Compound, Space group, Method, Spectral reflectance R(λ) at 450 nm [%], Spectral reflectance R(λ) at 550 nm [%], Spectral reflectance R(λ) at 633 nm [%], Spectral reflectance R(λ) at 650 nm [%]
Sc3NiRh, P21/m, r2SCAN, 45, 52, 54, 54
ZnCu3Ca2Ge4, P-4m2, r2SCAN, 40, 40, 54, 55
Be2Gd2GeSi, P-6m2, r2SCAN, 42, 47, 48, 48
YCeSeS, R3m, r2SCAN, 30, 49, 55, 58
Zn4Ni, I4/m, r2SCAN, 62, 64, 64, 64
Ag6Se2F, C2/m, r2SCAN, 37, 36, 37, 37
InAg3Ba2, Cm, r2SCAN, 50, 58, 60, 59
Sn2In5Mg5, C2/m, r2SCAN, 85, 84, 82, 81
K3Sb2, C2/c, r²SCAN+rVV10, 24, 17, 15, 15
Zn5La2Si3, P-4m2, r2SCAN, 63, 63, 65, 65
Ru3PuC, Pm-3m, r2SCAN, 46, 53, 54, 53
Ni2SrP2, I4/mmm, r2SCAN, 30, 40, 52, 55
Al9Ga2Ca3, Immm, r2SCAN, 69, 66, 63, 63
Nb2PtAl3, P63/mmc, r2SCAN, 52, 50, 51, 51
ZnRhMg4, I4/mcm, r2SCAN, 59, 67, 71, 71
AgRhCa4, C2/c, r2SCAN, 48, 59, 62, 63